First-principles data

Calculations on Mn2ZrTiO6 (R3) with LDA (remark: doubtful) yield a me* of 1.67 m0. With PBE, we obtain for cubic CsSnBr3 (Pm-3m) (+1% uniaxial strain along [110]) a me* of 0.14 m0. Calculations on Pb2Ge3C5 (C2) with LAK yield a me* of 0.13 m0. Calculations on HfZrSi2O8 (I-4) (+2% [001] uniaxial strain, lateral dimensions fixed) with PBEsol yield a me* of 6.50 m0. With mBJ, we obtain for Ca2BiNbO6 (I4/m) a me* of 0.68 m0. With GLLB-SC, we obtain for HfSnO4 (Cmmm) a me* of 0.37 m0. Calculations on Y2GeSiO7 (Cm) (+1.5% uniaxial strain along [001]) with LDA yield a me* of 0.47 m0. Calculations on GaS (P63mc) with r2SCAN+D3(BJ)-ATM yield a me* of 0.52 m0.